In-Ga-Zn oxide (amorphous, 1:4:1 metal atomic ratio), Ga atom (bonded to 4 O; to 5 O without the defect; 2.42 Å from the defect) at an O vacancy holding two H (charge 0; as two H on metals; the missing O was bonded to 3 Ga and 1 Zn; nearest metals Ga at 1.7 Å, Ga at 2.0 Å, Ga at 2.4 Å, Zn at 2.7 Å and Ga at 3.5 Å)
functional: LAK on r2SCAN geometries
remark: such values missed their lab check; a learned potential made the glass
⁷¹Ga quadrupolar coupling constant C_Q: 13.5 MHz